Computed values

Crystal; Symmetry; Case; Functional; Remark; Result
monoclinic HfO2; P21/c; interstitial O next to interstitial O, charge +1, spin 1/2, about C1 symmetry, nucleus: O with 1 O at 1.37 Å and 3 Hf at 2.21 to 2.82 Å, part of the defect and with the most spin; PBEsol on HSE06 geometries; the sign means little, as η is near 1; quadrupole coupling eQVzz/h of ¹⁷O 12.2 MHz
normal spinel magnesium aluminate; -; Na_Mg; DFT-HSE06; "a lower state may be missing; the carriers may be the host's own; a charge may not be stable; the host's gap may be too narrow; not checked against measurements"; "transition level above valence band (+1/0) 0.62 eV; transition level below conduction band (+1/0) 6.57 eV"